r2SCAN+rVV10 gives monoclinic Fe1 Nb4 Se20 V3 in Pm, No. 6 a density of 5.91 g/cm³, an energy above competing phases of 5 meV/atom, a cohesive energy of 4.37 eV/atom and a states at Fermi level of 0.32 per eV per atom.
r2SCAN gives hexagonal In3 Ni2 Y3 in P-62m, No. 189 a density of 6.87 g/cm³, an energy above competing phases of 48 meV/atom, a cohesive energy of 4.14 eV/atom and a states at Fermi level of 0.64 per eV per atom.
As measured, Hf3Al2 (P42/mnm) has a density of 9.941 g/cm³ (X-ray). r2SCAN+rVV10 predicts that Hf3Al2 in P42/mnm has a density of 10.08 g/cm³, an energy above competing phases of 40 meV/atom, a cohesive energy of 5.89 eV/atom and a states at Fermi level of 0.91 per eV per atom.
r2SCAN predicts that Co2BeSi in Fm-3m has a density of 6.85 g/cm³, an energy above competing phases of -53 meV/atom, a cohesive energy of 4.98 eV/atom and a states at Fermi level of 0.28 per eV per atom.
r2SCAN+U predicts that orthorhombic Cu2 O3 Sr1 in Cmmm, No. 65 has a density of 5.50 g/cm³ and an energy above competing phases of 10 meV/atom.
r2SCAN+rVV10 predicts that trigonal I2 Lu2 S1 in P-3m1, No. 164 has a density of 7.62 g/cm³, an energy above competing phases of -23 meV/atom, a cohesive energy of 4.72 eV/atom and a states at Fermi level of 0.22 per eV per atom.
r2SCAN+U predicts that Sr16Cu7CrO28 in P1 has a density of 5.37 g/cm³ and an energy above competing phases of 39 meV/atom.
r2SCAN predicts that cubic Hf3 N4 Y1 in Pm-3m, No. 221 has a density of 11.56 g/cm³, an energy above competing phases of 92 meV/atom, a cohesive energy of 7.15 eV/atom and a states at Fermi level of 0.25 per eV per atom.
r2SCAN+U gives orthorhombic Mo1 O4 Sc1 in Pbcn, No. 60 a density of 4.92 g/cm³ and an energy above competing phases of 37 meV/atom.
r2SCAN gives hexagonal Fe1 Ni12 Ti3 in P-6m2, No. 187 a density of 8.33 g/cm³, an energy above competing phases of 26 meV/atom, a cohesive energy of 5.02 eV/atom and a states at Fermi level of 0.47 per eV per atom.
r2SCAN gives Ga2SiTe in I-42d a density of 4.75 g/cm³, an energy above competing phases of 25 meV/atom and a cohesive energy of 3.35 eV/atom.
r2SCAN+rVV10 gives Sr2CaUO6 in P21/c a density of 6.05 g/cm³, an energy above competing phases of -28 meV/atom and a cohesive energy of 6.36 eV/atom.
r2SCAN predicts that L10 FePd has a density of 9.83 g/cm³, an energy above competing phases of 4 meV/atom, a cohesive energy of 4.49 eV/atom and a states at Fermi level of 0.61 per eV per atom.
r2SCAN+rVV10 predicts that Cs2TeO2F4 in I4/mmm has a density of 4.45 g/cm³, an energy above competing phases of 12 meV/atom and a cohesive energy of 3.77 eV/atom.
r2SCAN predicts that tetragonal Ni8 W1 in I4/mmm, No. 139 has a density of 11.01 g/cm³, an energy above competing phases of 19 meV/atom, a cohesive energy of 5.04 eV/atom and a states at Fermi level of 1.01 per eV per atom.
r2SCAN gives CoNi6Al in Fm-3m a density of 8.41 g/cm³, an energy above competing phases of 19 meV/atom, a cohesive energy of 4.73 eV/atom and a states at Fermi level of 0.83 per eV per atom.
r2SCAN predicts that orthorhombic O5 W2 in Cmmm, No. 65 has a density of 8.05 g/cm³, an energy above competing phases of 67 meV/atom, a cohesive energy of 6.47 eV/atom and a states at Fermi level of 0.16 per eV per atom.
r2SCAN+rVV10 gives monoclinic Cu8 Rb3 Se6 in C2/m, No. 12 a density of 5.84 g/cm³, an energy above competing phases of 18 meV/atom, a cohesive energy of 3.60 eV/atom and a states at Fermi level of 0.32 per eV per atom.
r2SCAN predicts that calcite-type InBO3 has a density of 5.49 g/cm³, an energy above competing phases of -90 meV/atom and a cohesive energy of 5.71 eV/atom.
r2SCAN predicts that TiMn6Ge6 in P6/mmm has a density of 7.47 g/cm³, an energy above competing phases of 31 meV/atom, a cohesive energy of 3.86 eV/atom and a states at Fermi level of 0.30 per eV per atom.
r2SCAN+rVV10 predicts that CdInCrS4 in Imma has a density of 4.59 g/cm³, an energy above competing phases of 23 meV/atom and a cohesive energy of 3.76 eV/atom.
When S2 Sn1 (P-3m1) is measured, the density is 4.5 g/cm³ (288 to 298 K). rev-vdW-DF2 gives monoclinic S2 Sn1 in P21/c, No. 14 a density of 3.72 g/cm³ and an energy above competing phases of 117 meV/atom.
r2SCAN gives orthorhombic Pt2 Rh1 in Immm, No. 71 (spin-paired calculation) a density of 18.48 g/cm³, a cohesive energy of 5.61 eV/atom and a states at Fermi level of 1.897 per eV per atom.
r2SCANh predicts that HfTi7O16 in Immm has a density of 5.03 g/cm³ and an energy above competing phases of 30 meV/atom.
HSE06 predicts that Pb2TmSbO6 in R-3 has a density of 9.46 g/cm³ and an energy above competing phases of 40 meV/atom.
r2SCAN+rVV10 predicts that rhombohedral Cl6 K3 Sm1 in R3, No. 146 has a density of 2.46 g/cm³ and an energy above competing phases of 54 meV/atom.
r2SCAN predicts that rhombohedral Cu3 Mg2 Rh1 in R-3m, No. 166 has a density of 6.56 g/cm³, an energy above competing phases of 14 meV/atom, a cohesive energy of 3.64 eV/atom and a states at Fermi level of 0.41 per eV per atom.
Experimentally, GaN (wurtzite, P63mc) has a density of 6.15 g/cm³ and a cohesive energy of 203 kcal/mol. r2SCAN+rVV10 predicts that rock-salt GaN has a density of 7.43 g/cm³, an energy above competing phases of 445 meV/atom and a cohesive energy of 4.15 eV/atom.
r2SCAN gives cubic ordered W0.75Mo0.25 in Fm-3m, No. 225 a density of 16.97 g/cm³, an energy above competing phases of 2 meV/atom, a cohesive energy of 7.39 eV/atom and a states at Fermi level of 0.45 per eV per atom.
r2SCAN gives hexagonal Mo1 N2 Sr1 in P63/mmc, No. 194 a density of 7.13 g/cm³, a cohesive energy of 5.03 eV/atom and a states at Fermi level of 0.024 per eV per atom.
r2SCAN predicts that monoclinic Al1 Li2 Mg6 in C2/m, No. 12 has a density of 1.68 g/cm³, an energy above competing phases of 31 meV/atom, a cohesive energy of 1.92 eV/atom and a states at Fermi level of 0.32 per eV per atom.
r2SCAN+rVV10 gives perovskite CaNbO3 a density of 4.95 g/cm³, an energy above competing phases of 57 meV/atom, a cohesive energy of 6.62 eV/atom and a states at Fermi level of 0.33 per eV per atom.